{"compound": "non-crystalline SiO2 with 4.1 surface OH groups per square nanometer", "system": "reaction O-H* + Ru(acac)3 → O-Ru(acac)2* + Hacac (Ru(acac)3 = tris(acetylacetonato)ruthenium) at a full inhibitor layer of bis(dimethylamino)dimethylsilane (bound by SiMe2(NMe2)2 + H* → SiC4H12N* + C2H7N; 2.1 per nm²), less one molecule per cell,, 1.45 nm² cell, gas at 10 Pa", "method": "transition-state theory on optB88-vdW//r2SCAN+rVV10", "remark": "not checked against measurements; one patch of a glass that a learned potential made; the reference layer relaxed to a lower form; the slab has a lower form; with estimated vibrations", "activation energy of the reaction from the adsorbed state, from the local Arrhenius slope at 250 °C [eV]": 1.25, "log10[k(250 °C)/s⁻¹] for the adsorbed precursor state reacting": -1.5, "log10 kr (reverse reaction, kr in s⁻¹) at 250 °C": 7.9, "Arrhenius activation energy for desorption of the gaseous product at 250 °C [eV]": 1.23, "lg(k_des/s⁻¹) for gaseous product desorption, T = 250 °C": 5.8, "log10 of the reactive sticking coefficient at 250 °C": -7.5}